Simulation summary

compound; symmetry; case; measured; functional; remark; result
Ru7Al; Fm-3m; -; -; PBEsol+SOC; doubtful; density of states within about 0.2 eV of the Fermi level 1.159 states/eV per atom
BaRh2Sb2; I4/mmm; keeping the BaRh2As2 lattice; -; r2SCAN+rVV10; -; density of states within about 0.2 eV of the Fermi level 0.461 states/eV per atom
Ta2TiSi2C5; P3m1; 5 GPa; -; OFR2; -; density of states within about 0.2 eV of the Fermi level 0.341 states/eV per atom
hematite (diiron trioxide); -; 2.5 GPa; Fe2O3 (α, R-3c) at ambient pressure: ordered moment = 4.9 μB (for Fe, 4.2 K); DFT (PBEsol); -; "density of states within about 0.2 eV of the Fermi level 0.781 states/eV per atom; spin polarisation near the Fermi level -98.94 %; largest spin moment on one atom 0.937 μB"
SrMnO3 (strontium manganese trioxide); R-3c; in the ferromagnetic phase; SrMnO3 (cubic, Pm-3m): ordered moment = 2.6 μB (for Mn, 77 K); DFT-LDA; -; "density of states within about 0.2 eV of the Fermi level 0.290 states/eV per atom; spin polarisation near the Fermi level 81.24 %; largest spin moment on one atom 2.537 μB"
Ta8Zn; I4/mmm; -; -; r2SCAN meta-GGA; -; density of states within about 0.2 eV of the Fermi level 0.873 states/eV per atom
Au2Pb3; P6_3/mmc; -; -; r2SCAN meta-GGA; -; density of states within about 0.2 eV of the Fermi level 0.473 states/eV per atom
Fe2Pd2Ni5; C2/m; -; -; DFT (PBEsol); -; "density of states within about 0.2 eV of the Fermi level 0.821 states/eV per atom; spin polarisation near the Fermi level -60.79 %; largest spin moment on one atom 2.887 μB"
B20 PtAl; P213; -2.4% uniaxial strain along [001]; -; SCAN; -; density of states within about 0.2 eV of the Fermi level 0.180 states/eV per atom
CrMo4Ni; P3m1; -; -; r2SCAN meta-GGA; doubtful: the run may have ended in a false, metastable or unconverged electronic or spin state; "density of states within about 0.2 eV of the Fermi level 1.090 states/eV per atom; largest spin moment on one atom 0.001 μB"
Ti6ZnBi2; P-62m; -; -; AM05; -; density of states within about 0.2 eV of the Fermi level 0.748 states/eV per atom
EuLiP; P6_3/mmc; -; -; HSE06 hybrid DFT; -; "density of states within about 0.2 eV of the Fermi level 0.019 states/eV per atom; largest spin moment on one atom 6.703 μB"